amorphous In-Zn oxide (In:Zn = 1:5), Zn atom (neighbours O at 1.94, 2.01 and 2.04 Å; H at 1.66 Å; nearest metal Zn at 2.73 Å; 1.66 Å from the defect) at an O vacancy holding two H (charge 0; as two H on metals; the missing O was bonded to 4 Zn; nearest metals Zn at 1.9 Å, Zn at 1.9 Å, Zn at 2.3 Å, Zn at 2.4 Å and Zn at 3.1 Å)
functional: r²SCAN ΔSCF
remark: not checked against measurements; a learned potential made the glass
Zn 2p core-level shift (CLS) from the mean Zn binding energy in the pristine film: 0.43 eV